Q: What does HSEsol+SOC give for Ca3Zr2TiN6 (C2/m)?
A: The volume per atom is 12 Å³/atom.